Calculated properties

elpasolite TiNaK2F6; DFT (PBE); mass per unit volume 2.82 g/cc; energy relative to competing phases -22 meV per atom; E_coh per atom 4.56 eV atom⁻¹
sodium bismuth titanate (NaBiTi2O6) (#99); DFT (r2SCAN); mass per unit volume 5.58 g/cc; energy relative to competing phases 14 meV per atom; E_coh per atom 5.61 eV atom⁻¹; vs experiment: Na0.5Bi0.5TiO3 (alloy, rhombohedral perovskite, R3c): density = 6.01 g/cm³ (ceramic, X-ray density, powder XRD Rietveld)
GaAg2BaS4 (#121); r²SCAN+rVV10; mass per unit volume 5.08 g/cc; energy relative to competing phases 6 meV per atom; E_coh per atom 3.97 eV atom⁻¹; total DOS at the Fermi energy 0.44 per eV per atom
CrSrKF6 (#146); r²SCAN+U; mass per unit volume 3.15 g/cc